Calculated properties

strained cells' levels (r2SCAN, without spin-orbit coupling) predicts that In₂BaAs₂ [P2/m] (temperature: 300, bands: hse06, carriers: electrons, doping: 18) has an electron DP constant of 3.2 eV.
r2SCAN meta-GGA gives Ca5Si7 [P-62m] an energy width of the hyperbolic regime of 0.00 eV, a chroma in the L*a*b* color space of 6, a lightness L* of 68, an a* value of 0.00, a b* (yellowness/blueness) of -6 and a lowest of the three principal plasma energies of 1.26 eV.